First-principles data

compound	space group	system	theory	remark	result	measured
ZrMoO4	I41/amd	start: r²SCAN	G0W0@r2SCAN	-	G₀W₀(r²SCAN) bandgap 2.59 eV; G0W0/r2SCAN lowest spin-allowed direct bandgap 3.21 eV; CBM spin splitting (G0W0, r²SCAN starting point) 0.31 eV; energy separation between the spin-up and spin-down valence band maxima in single-shot GW starting from r2SCAN 1.56 eV	-
Ti2Mo2ZnC3	P63/mmc	(0001) surface	r²SCAN	-	surface energy 1.9 J m⁻²	-
Ga4SbAsP2	Pc	-	r2SCAN+rVV10	-	total magnetic moment per atom 0.0 μB/atom	-
Y2O4	C2/m	-	r2SCAN+rVV10	-	K0 143 GPa	-
Al2CuPN4	I-42m	-	r²SCAN	-	calculated Eg (direct) 2.99 eV	-
titanium dioxide (TiO2)	Pmmn	-	HSE	-	formation energy -3.1 eV/atom	TiO2 (tetragonal (γ)): formation enthalpy = -944 kJ/mol (298 K)
orthorhombic cobalt diselenide	-	-	r²SCAN	-	density ρ 6.90 g/cc; formation energy with respect to competing phases -43 meV per atom; cohesive energy of the solid 3.60 eV/atom; DOS at EF 0.29 per eV per atom	density = 7.23 g/cm³ (marcasite, from X-ray cell)
(10-10)-oriented Pb4Pt3Pd surface	P-3m1	-	RPBE	on (10−10), next to Pt	DFT-RPBE CH4 dissociation barrier starting from the gas-phase molecule 1.61 eV; RPBE transition-state energy for CH4 dissociation 1.61 eV; DFT-RPBE energy of side-by-side CH4 dissociation products 1.16 eV	-
SnCdHgGeAs4	I-4	-	HSE	-	calculated bandgap 0.0 eV	-
Al7Ag16TlB8Se32	P-4	-	r2SCANh	-	calculated bandgap 1.9 eV	-
(0001)-oriented Cs7AsTe2 surface	P6_3/mmc	-	r2SCAN+rVV10	-	semi-local DFT ionization potential (IP) 1.51 eV; electron affinity Eea calculated with a semilocal XC functional 1.19 eV	-
Cr21KS36	P-3m1	-	r²SCAN	-	formation energy -0.9 eV/atom	-
Be9C3N2	I-4m2	-	r²SCAN	-	shear elastic modulus 140 GPa; Young's modulus E 342 GPa	-
(0001)-oriented Lu2NaCsTe4 surface	P6_3/mmc	-	HSE06, as a correction to r2SCAN+rVV10	about 1.8 eV more on a face of like energy	HSE06-calculated ionization energy (IE) 1.48 eV; hybrid-functional (HSE06) electron affinity at the most stable facet -0.43 eV	-
Au2Ir2Sc3	I4/mmm	-	r²SCAN	-	formation energy -0.9 eV/atom	-
Sc2CI2	P-3c1	-	r2SCAN+rVV10	-	formation energy -1.1 eV/atom	-